Simulation summary

| compound | symmetry | method | theoretical smallest valence-to-conduction band separation at the same k-point [eV] |
|---|---|---|---|
| CsCd4S4Br | P3m1 | DFT-HSE06 | 2.40 |